DFT results

α-cristobalite SiO2(101) with 4.9 single silanols per nm², band of the umbrella of CH3 bonded to Si (3 modes per cell) at the reacting site before the step O-SiMe3* + Sn(NMe2)4 → O-Sn(NMe2)3* + SiMe3(NMe2) (earlier: SiMe3(NMe2) binds at O-H and loses NMe2 as HNMe2), 1.6 nm² cell by DFT-PBEsol (remark: not checked against measurements) => infrared intensity per cell for polarization perpendicular to the surface 20 km/mol
2H-MoTe2 (P6_3/mmc), Au interstitial defect (Au_i) by hybrid DFT (HSE06) => shortest Au–Te separation, defect charge +1 2.53 angstrom, shortest Au–Te separation, defect charge -1 2.82 angstrom